When SnZnMgO4 (Imma, #74) (+0.8% (001) biaxial strain) is calculated with PBEsol, the distance from Zn to its farthest first-shell neighbor is 2.107 Å and the strain along the (001) plane normal is -1.124 %. We ran PBEsol on ZnSiO3 (Imm2, #44) and found that its distance from Zn to its farthest first-shell neighbor is 2.029 Å.